PBEsol on HSE06 geometries predicts that Ca on Al's site next to Ca on Al's site in wurtzite AlN [P63mc] (charge +1, spin 3/2, about C1 symmetry, nucleus: N with 2 Al at 1.85 to 1.86 Å and 2 Ca at 2.22 to 2.28 Å, with the most spin) (remark: the ground state is unsure) has an isotropic ¹⁴N hyperfine coupling a of 3.76 MHz, an axial ¹⁴N hyperfine coupling b (A∥ = a + 2b) of 8.77 MHz, a quadrupole coupling eQVzz/h of ¹⁴N of 4.34 MHz and a net spin on the atom (in its Voronoi cell) of 0.614 electrons. HSE gives the B–F complex (B_{Ga}–Fᵢ) in GaN (charge 0, spin 1/2, about Cs symmetry, nucleus: N with 4 Ga at 1.90 to 1.96 Å, 2.63 Å from the atom with the most spin, mean of 2 alike) an isotropic ¹⁴N hyperfine coupling a of 7.40 MHz, an axial ¹⁴N hyperfine coupling b (A∥ = a + 2b) of 1.78 MHz, a quadrupole coupling eQVzz/h of ¹⁴N of -0.78 MHz, a field-gradient asymmetry η of 0.11, a net spin on the atom (in its Voronoi cell) of 0.029 electrons and a net s spin on the atom (in its PAW sphere) of 0.003 electrons.